formula  symmetry  system  functional  surface energy γ [J m⁻²]
La$_2$PbTe$_4$  I$\bar{4}$2d, No. 122  (211) surface plane  DFT (r2SCAN)  0.41
NiMoP  P$\bar{6}$2m, No. 189  (11$\bar{2}$1) surface plane, without spin polarization  DFT (r2SCAN)  1.86
Cd$_2$HgS$_3$  Cc, No. 9  (010) surface plane  DFT (r2SCAN)  0.36
BaCsBr$_3$  R3c, No. 161  (01$\bar{1}$2) surface plane  r2SCAN+rVV10  0.23
Mg$_4$Te$_3$Se  P$\bar{4}$3m, No. 215  (211) surface plane  r2SCAN+rVV10  0.67
HgCl$_2$ (corrosive sublimate)  Pnma, No. 62  (110) surface plane  r2SCAN+rVV10  0.17
Ge$_8$Se$_7$S  P$\bar{1}$, No. 2  (001) surface plane  r2SCAN+rVV10  0.25
AuHgTeF  P2$_1$/m, No. 11  (110) surface plane  DFT (r2SCAN)  0.27